Simulation summary

## Ca2CdI6 (space group C2/m), sheet, 2 layers
LDA results
ionization potential: 6.8 eV

## zircon-type YbVO<sub>4</sub>, (110) surface plane, film 4.9 angstroms in thickness
PBEsol results
ionization potential: 7.2 eV

## Sb<sub>4</sub>Se<sub>3</sub>Te<sub>3</sub>, sheet
r²SCAN results
remark: doubtful
ionization potential: 5.3 eV

## CsAuTe, (001) film, about 14 Å thick, with Rb for the outermost Cs
PBEsol results
ionization potential: 3.8 eV

## Cd2HgTe3 (space group Imm2), (010) surface, 20.7 Å film
optB86b-vdW results
ionization potential: 5.1 eV

## trigonal GeBiTe<sub>3</sub> (space group P-31m), sheet, 4-layer stack
rVV10 results
ionization potential: 5.1 eV

## Hf2S3Se (space group Pm), sheet, 2 layers
MGGAC results
remark: doubtful
ionization potential: 6.8 eV

## monoclinic Ba<sub>2</sub>GeO<sub>2</sub>S<sub>2</sub> (space group P2<sub>1</sub>/m), (010) surface plane, film 6.1 angstroms in thickness
PBEsol results
ionization potential: 5.4 eV

## rhombohedral Sc<sub>2</sub>Te<sub>3</sub> (space group R-3), (10-10) surface plane, film 8.1 angstroms in thickness
PBEsol results
ionization potential: 5.0 eV

## Ag2HgGeSSe3 (space group Cm), (010) surface, 8.3 Å film
WC results
ionization potential: 5.6 eV

## monoclinic HfSSe (space group C2/m), sheet, 1L
rVV10 results
ionization potential: 5.9 eV

## tetragonal Sn<sub>4</sub>GeTe<sub>5</sub> (space group I4), (100) surface plane, film 19.7 angstroms in thickness
LDA results
ionization potential: 4.7 eV